First-principles data

At the r²SCAN level, monoclinic La8PtZn2 (space group C2/m) shows an interband part of Im ε(ω) at a photon energy of 0.5 eV of 82, an interband part of Im ε(ω) at a photon energy of 0.75 eV of 65, an interband part of Im ε(ω) at a photon energy of 1 eV of 51, an interband part of Im ε(ω) at a photon energy of 1.25 eV of 43, an interband part of Im ε(ω) at a photon energy of 1.5 eV of 37 and an interband part of Im ε(ω) at a photon energy of 2 eV of 23.
According to r²SCAN, rhombohedral As3Cd4Na (space group R-3m) has an interband part of Im ε(ω) at a photon energy of 3 eV of 17 and an interband part of Im ε(ω) at a photon energy of 5 eV of 8.3.
According to r²SCAN, monoclinic IrLa2Rh (space group P2_1/m) has an interband part of Im ε(ω) at a photon energy of 3 eV of 18 and an interband part of Im ε(ω) at a photon energy of 5 eV of 8.8.
At the r²SCAN level, hexagonal CoIr3 (space group P6_3/mmc) shows an interband part of Im ε(ω) at a photon energy of 0.5 eV of 92, an interband part of Im ε(ω) at a photon energy of 0.75 eV of 88, an interband part of Im ε(ω) at a photon energy of 1 eV of 68, an interband part of Im ε(ω) at a photon energy of 1.25 eV of 52, an interband part of Im ε(ω) at a photon energy of 1.5 eV of 45 and an interband part of Im ε(ω) at a photon energy of 2 eV of 40.
At the r²SCAN level, orthorhombic AlW3 (space group Cmcm) shows an interband part of Im ε(ω) at a photon energy of 0.5 eV of 57, an interband part of Im ε(ω) at a photon energy of 0.75 eV of 43, an interband part of Im ε(ω) at a photon energy of 1 eV of 36, an interband part of Im ε(ω) at a photon energy of 1.25 eV of 31, an interband part of Im ε(ω) at a photon energy of 1.5 eV of 33 and an interband part of Im ε(ω) at a photon energy of 2 eV of 30.
At the r²SCAN level, rhombohedral Ag2GaIn (space group R-3m) shows an interband part of Im ε(ω) at a photon energy of 3 eV of 6.5 and an interband part of Im ε(ω) at a photon energy of 5 eV of 3.4.
According to r²SCAN+rVV10, orthorhombic Bi2NSr4 (space group Cmmm) has an interband part of Im ε(ω) at a photon energy of 3 eV of 7.9 and an interband part of Im ε(ω) at a photon energy of 5 eV of 6.4.
According to r²SCAN, tetragonal GaNb2Ni9 (space group P4/mmm) has an interband part of Im ε(ω) at a photon energy of 3 eV of 22 and an interband part of Im ε(ω) at a photon energy of 5 eV of 7.6.
According to r²SCAN, hexagonal AlB6Nb2 (space group P6/mmm) has an interband part of Im ε(ω) at a photon energy of 3 eV of 16 and an interband part of Im ε(ω) at a photon energy of 5 eV of 8.5.
According to r²SCAN+rVV10, KVS3 (space group P21/m) has an interband part of Im ε(ω) at a photon energy of 0.5 eV of 6.5, an interband part of Im ε(ω) at a photon energy of 0.75 eV of 6.9, an interband part of Im ε(ω) at a photon energy of 1 eV of 5.9, an interband part of Im ε(ω) at a photon energy of 1.25 eV of 3.0, an interband part of Im ε(ω) at a photon energy of 1.5 eV of 2.5 and an interband part of Im ε(ω) at a photon energy of 2 eV of 5.7.
At the r²SCAN level, Sc5Re24 (space group I-43m) shows an interband part of Im ε(ω) at a photon energy of 3 eV of 26 and an interband part of Im ε(ω) at a photon energy of 5 eV of 17.
At the r²SCAN+rVV10 level, trigonal PdRh2Te6 (space group P-31m) shows an interband part of Im ε(ω) at a photon energy of 3 eV of 12 and an interband part of Im ε(ω) at a photon energy of 5 eV of 4.4.